Compound; Space group; System; Functional; Result
rhombohedral AuRb2I; R3m, no. 160; -; sX-LDA; calculated minimum direct energy gap 2.905 eV
tetragonal AuB; I4/mmm, no. 139; in the PtB lattice; HSE; "D(E) averaged from about 0.2 eV below to about 0.2 eV above E_F 0.316 states/eV per atom; mean Fermi velocity ⟨v_F⟩ 8.887 10⁵ m/s"
orthorhombic Ca2SrSSe2; Immm, no. 71; -1.2% (001) biaxial strain; PET-MAD-S 1.6 (machine-learned potential); mean atomic volume 26.2 Å³/atom
cubic CoFe4Cr; F-43m, no. 216; in the CrFe4Pd lattice; LDA; "D(E) averaged from about 0.2 eV below to about 0.2 eV above E_F 1.977 states/eV per atom; spin polarization P close to the Fermi level 22.26 %; maximum atom-resolved spin moment 2.667 μ_B"